Computed values

Ba-Ni-Al compound BaNiAl9 in P63/mmc, no. 194 / DFT (r2SCAN) (remark: metallic, and in good metals electrons carry most of the heat) / B/G ratio: 1.61 / vl: 6.15 km/s / transverse wave speed cT: 3.58 km/s / mean acoustic wave velocity: 3.98 km/s / Debye temperature θD: 448 K / lower limit of lattice thermal conductivity: 1.1 W/(m K)